{"formula": "Ta on the Si sublattice at the (011) twin in C54 TiSi2", "case": "3.53 solute atoms per nm², with a the shortest axis and c the longest", "xc": "r²SCAN", "nearest-neighbor Ta-Si distance (shortest) [angstrom]": 2.49, "nearest-neighbor Ta-Ti distance (shortest) [angstrom]": 2.63, "Ta solute Bader net charge [e]": 0.35, "normal expansion relative to the clean grain boundary [angstrom]": 0.22}
{"formula": "one Na atom on a substrate-free GaS single layer with an isolated S vacancy in the uppermost S plane", "xc": "RPBE on r2SCAN+rVV10 geometries", "remark": "the same calculation in r2SCAN+rVV10 missed its lab check", "E_bind at the most favourable binding site, free-atom reference, positive when bound [eV]": 1.45, "transition-state energy relative to the isolated atom, for passage through the sheet [eV]": 1.74, "energy at the most stable site relative to an adatom on the pristine sheet [eV]": -0.97, "E_TS for penetration vs. adatom on the pristine sheet [eV]": 2.22}
{"formula": "interstitial H inside the layer in free-standing monolayer 1T-ZrS2", "xc": "rev-vdW-DF2", "remark": "depends on the cell's size; the same atoms are lower as another defect; one charge is never the lowest in HSE06 (negative U); such values missed their lab check", "(1-/0) CTL above the VBM [eV]": 0.48, "(1-/0) CTL below the CBM [eV]": 0.65, "charge-state transition energy E(0/-1) on the absolute vacuum scale [eV]": -6.11}
{"formula": "MoOCl2(OH2) + O⁻ channel of DEA to gaseous MoO2Cl2(OH2)", "xc": "PBE0-D3(BJ)//ωB97X-D3(BJ)", "remark": "not checked against measurements", "thermochemical threshold at 0 K [eV]": 4.05}
{"formula": "bare Cu(111)", "case": "MoO2Cl2 adsorbed on a full inhibitor layer of ethanol (bound by EtOH → C2H5O* + ½ H2; 4.7 per nm²), 1.48 nm² cell", "xc": "transition-state theory on r2SCAN+rVV10", "remark": "not checked against measurements; the inhibitors move aside, over an unknown barrier; with estimated vibrations", "E_a(molecular desorption, 400 °C) in the Arrhenius rate law [eV]": 1.96, "log10 of the frequency factor for molecular desorption in s⁻¹ at 400 °C": 17.4, "log10 of the rate coefficient for molecular desorption in s⁻¹ at 250 °C": -1.5, "log10 of the rate coefficient for molecular desorption in s⁻¹ at 400 °C": 2.8, "log10 of the rate coefficient for molecular desorption in s⁻¹ at 550 °C": 5.4}
{"formula": "non-crystalline SiC hydrogenated to 42 at.% H (cell formula Si40C44H60)", "case": "reaction Si-H + NH3 → Si-NH2 + H2 of one molecule with one Si-H bond, at one 1.5 Å bond picked for a low transition state, with the attacked Si bonded to 1 H and 3 C, and the leaving H to 1 Si, in the product", "xc": "r2SCAN+rVV10", "remark": "the glass is a bond-switching model", "Si(attacked)–N(molecule) distance [angstrom]": 1.74}
{"formula": "dissociative electron attachment to gas-phase Ge(GeH3)Cl3 producing GeCl3⁻ and GeH3", "xc": "ωB97M-V//ωB97X-D3(BJ)", "remark": "not checked against measurements", "thermochemical threshold at 0 K [eV]": -1.05}
{"formula": "Sc at a (10-11)[1-210] STGB in hcp Ru", "case": "substituting for Ru, 2.53 solute atoms per nm²", "xc": "PBEsol + Landauer transport", "remark": "the same calculation in r2SCAN missed its lab check on pure metals' clean boundaries; may not be converged", "Δγ_GB (specific resistance change from the clean GB) [fΩ m²]": 0.212, "RA product [fΩ m²]": 0.495, "average reflection probability R [%]": 44.4, "conductance per area from the Landauer formula [×10¹⁵ S/m²]": 0.8975}
{"formula": "IrAl", "sg": "Pm-3m, No. 221", "case": "Nb on Ir's site at the antiphase boundary on (110), with a shift of 1/2[1-11], after sliding sideways from the ideal structure", "xc": "r²SCAN", "remark": "not checked against measurements; the guest's magnetic state differs between sites", "segregation energy at the site closest to the fault plane (negative = bound) [eV]": -0.654}
{"formula": "IrSn4", "sg": "Ccce", "case": "r2SCAN structure, axes c < a < b", "xc": "r2SCAN + Boltzmann transport with a constant mean free path", "remark": "this method missed its lab check", "low-field Hall coefficient R_0 for H ∥ a at T = 295 K [×10⁻¹⁰ m³/C]": 5.47, "295 K ordinary Hall coeff. (low field, B along b, − for electrons, + for holes) [×10⁻¹⁰ m³/C]": 5.37, "ordinary Hall resistivity per unit field ρ_H/B at 295 K for weak B along c (negative for electron-like conduction) [×10⁻¹⁰ m³/C]": 5.04, "ordinary Hall coefficient R_0 in the weak-field limit at 295 K, averaged over directions (negative for electron-like carriers) [×10⁻¹⁰ m³/C]": 5.29}
{"formula": "the gas-phase reaction FeCp2 → FeCp + Cp", "xc": "a collision-limit estimate on ωB97M-V//PBE0-D3(BJ)", "remark": "not checked against measurements; unsure, as CCSD(T) disagrees; a ground state's spin is unsure", "log10 of an upper bound on the high-pressure rate constant in s⁻¹ at 200 °C": -23.1, "log10 of an upper bound on the high-pressure rate constant in s⁻¹ at 300 °C": -15.0, "log10 of an upper bound on the high-pressure rate constant in s⁻¹ at 400 °C": -9.4}
{"formula": "CH3CCHC(CH3)O(ads) → CH3CCHCCH3(ads) + O(ads) on Al-terminated θ-phase CuAl2(001)", "xc": "harmonic transition-state theory on optB88-vdW//rev-vdW-DF2", "remark": "the same calculation in rev-vdW-DF2 missed its lab check on barriers", "decadic logarithm of the forward rate coefficient in s⁻¹ at 200 °C": 11.7, "decadic logarithm of the forward rate coefficient in s⁻¹ at 300 °C": 12.0, "decadic logarithm of the forward rate coefficient in s⁻¹ at 400 °C": 12.2, "common logarithm of the rate constant of the back reaction in s⁻¹ per site, at 300 °C and unit coverages": -1.1}
{"formula": "fluorinated (111) surface of MgO bearing 13.1 bridging F per nm², following replacement of 3.3 O per nm² by 2 F apiece", "case": "reaction O(surface) + 2 HF(g) → 2 F(surface) + H2O(g), 0.92 nm² cell", "xc": "RPBE//r2SCAN+rVV10", "remark": "not checked against measurements; a rebuilt layer, which a real surface needn't reach", "average ΔE of reaction over the coverage range from zero to the present coverage [eV]": -1.39, "mean differential reaction energy over the coverage step from 2.2 per nm² to this coverage [eV]": -1.94}
{"formula": "Mo5Si3", "sg": "I4/mcm, No. 140", "case": "randomly placed Mo atoms on Si sites, 6.2 per 100 lattice sites, or 17% of the Si sites", "xc": "GGA-PBEsol", "typical Si–Si nearest-neighbor distance [angstrom]": 3.30, "typical nearest-neighbor distance from Si to Mo [angstrom]": 2.52, "typical Mo–Mo nearest-neighbor distance [angstrom]": 2.64}
{"formula": "clean (111) surface of rhodium", "case": "C atom (bonded to N and 2 C, and to Rh of the surface; one of 2 alike) of intact adsorbed benzotriazole, coverage 1.01 per nm²", "xc": "r2SCAN ΔSCF on r2SCAN+rVV10 geometries", "remark": "not checked against measurements", "core-level C 1s binding-energy shift (relative to C bonded to N and 2 C in gaseous benzotriazole, 1.38, 1.40 and 1.41 Å from its heavy neighbours, after adding the adsorbate-free surface's work function) [eV]": -0.70, "initial-state part of the C 1s shift (relative to C bonded to N and 2 C in gaseous benzotriazole, 1.38, 1.40 and 1.41 Å from its heavy neighbours, after adding the adsorbate-free surface's work function) [eV]": 2.15, "final-state (screening) part of the C 1s shift (relative to C bonded to N and 2 C in gaseous benzotriazole, 1.38, 1.40 and 1.41 Å from its heavy neighbours, after adding the adsorbate-free surface's work function) [eV]": -2.85}
{"formula": "one nitrogen atom introduced into the amorphous TaN structure", "case": "mean over cells, no tunneling", "xc": "PBEsol + harmonic transition-state theory on rescaled r2SCAN geometries and vibrations", "remark": "not checked against measurements; the glass itself settled at a site, which makes this unsure; a most stable site has a host atom moved to another place, and a lower one may have been missed; exchange with the host's own atoms wasn't searched, and may be easier; for H in metallic glasses such barriers are mostly above the measured ones; a learned potential made the glass; may be off by several orders of magnitude", "log₁₀[D(25 °C)/(m²/s)]": -61.0, "log₁₀[D(100 °C)/(m²/s)]": -50.0, "log₁₀[D(400 °C)/(m²/s)]": -30.6}